crystal; symmetry; case; method; computed band gap [eV]
AlGa; R-3m; -1% biaxial strain in the (0001) plane; HSE06; 0.00
CdMgPd2Sr; No. 119; -; TM; 0.00
AlSb5Y4; No. 87; -; HSE06; 0.00
CoIn2O6Ti; No. 146; (0001)-plane biaxial strain: +1.5%; PBEsol+DMFT; 2.67